Computed values

| compound | functional | remark | result |
|---|---|---|---|
| Ir(001) bonded to rutile-structured MgF2(110) | r2SCAN+rVV10 with HSE06 band edges | - | Schottky barrier to the conduction band 3.56 eV |
| amorphous Si0.6Al0.4O0.72N0.72 on 4H-SiC | r2SCAN with hybrid band edges | a learned potential made the glass; this method failed a lab check: barrier for electrons | barrier height for electrons going from 4H-SiC to Si0.6Al0.4O0.72N0.72 1.79 eV |
| VRh3(110) [Pm-3m] on ZnS(110) [F-43m] | r2SCAN+rVV10 with HSE06 band edges | this method failed a lab check: a barrier's change between two metals on one substrate | Schottky barrier to the conduction band 1.59 eV; Schottky barrier to the valence band 1.82 eV |
| Ta2C(01-11) [P-3m1] on CaO(100) [Fm-3m], coincidence cell 2 | r2SCAN+rVV10 with HSE06 band edges | this method failed a lab check: a barrier's change between two metals on one substrate | Schottky barrier to the conduction band 1.76 eV; Schottky barrier to the valence band 3.55 eV |
| ZrC(100) [Fm-3m] on ZnS(100) [F-43m] | r2SCAN+rVV10 with HSE06 band edges | this method failed a lab check: a barrier's change between two metals on one substrate | Schottky barrier to the conduction band 2.08 eV; Schottky barrier to the valence band 1.33 eV |
| Ni2Ge/InAs(110) contact | r2SCAN with HSE06 band edges | this method failed a lab check: a barrier's change between two contacts on one III–V crystal; this method failed a lab check: a barrier's change between two nitrides or other such compounds on Si or Ge | Schottky barrier to the conduction band -0.464 eV; Schottky barrier to the valence band 0.714 eV |
| Cmcm TiSi2(001) on I41/a SrZnF4(101) | r2SCAN+rVV10 with HSE06 band edges | this method failed a lab check: a barrier's change between two metals on one substrate | Schottky barrier to the conduction band 1.95 eV; Schottky barrier to the valence band 5.71 eV |
| Ti(10-11) [P6_3/mmc] on AlGaN2(010) [Pmc2_1] [wurtzite (10-10)] | r2SCAN+rVV10 with HSE06 band edges | this method failed a lab check: a barrier's change between two metals on one substrate | Schottky barrier to the conduction band 2.00 eV; Schottky barrier to the valence band 2.39 eV |
| Cu(111) [Fm-3m] on Cs2ZrCl6(111) [Fm-3m] | r2SCAN+rVV10 with HSE06 band edges | this method failed a lab check: a barrier's change between two metals on one substrate | Schottky barrier to the conduction band 1.30 eV; Schottky barrier to the valence band 3.63 eV |
| Cd(0001) [P6_3/mmc] on K2Te(111) [Fm-3m] | r2SCAN+rVV10 with HSE06 band edges | this method failed a lab check: a barrier's change between two metals on one substrate | Schottky barrier to the conduction band 0.783 eV; Schottky barrier to the valence band 2.00 eV |
| Nb2CS2/1L-MoSSe (Se side down) | r2SCAN+rVV10 with HSE06 band edges | this method failed a lab check: a barrier's change between two contacts, against spectra | Schottky barrier to the conduction band 1.72 eV; Schottky barrier to the valence band 0.224 eV |
| HfTe2(0001) [P-3m1] on AlAs(111)A [F-43m], coincidence cell 2 | r2SCAN+rVV10 with HSE06 band edges | this method failed a lab check: a barrier's change between two metals on one substrate | Schottky barrier to the conduction band 1.74 eV; Schottky barrier to the valence band 0.242 eV |
| Pd(111) on Sr-ended SrZrO3(101) (orthorhombic perovskite structure) | r2SCAN+rVV10 with HSE06 band edges | - | Schottky barrier to the conduction band 2.64 eV |
| Ti3AlN(110) [Pm-3m] on AlF3(11-20) [R-3c] | r2SCAN+rVV10 with HSE06 band edges | this method failed a lab check: a barrier's change between two metals on one substrate | Schottky barrier to the conduction band 2.49 eV; Schottky barrier to the valence band 8.26 eV |
| MoSi2(001) [I4/mmm] on MnO(100) [Fm-3m] | r2SCAN+rVV10 with HSE06 band edges | this method failed a lab check: a barrier's change between two metals on one substrate | Schottky barrier to the conduction band -0.108 eV; Schottky barrier to the valence band 3.12 eV |
| Mo2C(010) [Pbcn] on B6P(10-11) [R-3m] | r2SCAN+rVV10 with HSE06 band edges | this method failed a lab check: a barrier's change between two metals on one substrate | Schottky barrier to the conduction band 1.42 eV; Schottky barrier to the valence band 1.78 eV |